Within HSE06, the Sn-N pair (Sn_Hf–N_O) in monoclinic hafnium oxide (charge 0, spin 1/2, on the O site with 3 Hf at a mean 2.08 Å, about C1 symmetry, nucleus: O with 4 Hf at 2.14 to 2.25 Å, 3.0 Å from the atom with the most spin) (remark: this charge is never the stable one) is found to have an isotropic ¹⁷O hyperfine coupling a of -4.37 MHz, an axial ¹⁷O hyperfine coupling b (A∥ = a + 2b) of -2.19 MHz, a quadrupole coupling eQVzz/h of ¹⁷O of -0.75 MHz, a field-gradient asymmetry η of 0.82, a net spin on the atom (in its Voronoi cell) of 0.013 electrons and a net s spin on the atom (in its PAW sphere) of 0.001 electrons. Within HSE06, C on O's site next to Ge on Zr's site in monoclinic ZrO2 [P21/c] (charge +1, spin 1/2, on the O site with 4 Zr at a mean 2.21 Å, about C1 symmetry, nucleus: O with 3 Zr at 2.09 to 2.22 Å, 2.83 Å from the atom with the most spin) (remark: this charge is never the stable one) is found to have an isotropic ¹⁷O hyperfine coupling a of -5.25 MHz, an axial ¹⁷O hyperfine coupling b (A∥ = a + 2b) of -1.39 MHz, a quadrupole coupling eQVzz/h of ¹⁷O of 0.87 MHz, a field-gradient asymmetry η of 0.50, a net spin on the atom (in its Voronoi cell) of 0.009 electrons and a net s spin on the atom (in its PAW sphere) of 0.001 electrons.